HSE06 ΔSCF on r2SCAN+rVV10 geometries predicts that a surface O atom (bonded to 2 Zn, and to B of the adsorbate; 1.5 Å below the adsorbate-free surface's top heavy atom) beside reacted BCl3 (split into BCl2 (on O) and Cl (on Zn)) on fluorinated ZnO(10-10) (wurtzite) with F at 11.9 per nm² (adsorbate coverage of 0.75 per nm²) (remark: its lab check passed, but had no case like this; the surface is metastable, as it has a lower form; other products may be lower) has an O 1s BE (vs. E_vac of the adsorbate-free surface, one-point calibration to experiment) of 538.90 eV and a XPS chemical shift of O 1s from the substrate component of 1.66 eV.

r2SCAN ΔSCF on r2SCAN+rVV10 geometries gives a surface O atom (bonded to O and 3 Ti; 1.8 Å below the adsorbate-free surface's top heavy atom) beside reacted F2 (split into 2 × F (on Ti)) on hydroxylated anatase TiO2(001), with 4.7 terminal OH per nm² (coverage 0.78 per nm²) (remark: its lab check passed, but had no case like this; the real surface's full reconstruction is left out; other products may be lower; less sure, as electrons probably drifted into a level that the hole pulls down) an O 1s BE (vs. E_vac of the adsorbate-free surface, one-point calibration to experiment) of 538.54 eV, a XPS chemical shift of O 1s from the substrate component of 2.89 eV and a final-state term of ΔE_B(O 1s) relative to the substrate peak of 0.53 eV.